Compound & System & Functional & Remark & Indium 3d core-level binding energy minus its mean value in the film without defects [eV] \\
\hline
amorphous-phase InGaZnO₄ & In atom (neighbours O at 2.08, 2.14, 2.21, 2.26 and 2.28 Å; H at 1.89 Å; nearest metal Zn at 3.02 Å; 1.89 Å from the defect) at an O vacancy holding two H (charge 0; as two H on metals; the missing O was bonded to 3 In and 1 Zn; nearest metals Zn at 1.9 Å, In at 2.2 Å, In at 2.2 Å, In at 2.3 Å and Zn at 3.0 Å) & HSE06 ΔSCF on r2SCAN geometries & not checked against measurements; a learned potential made the glass & -0.09 \\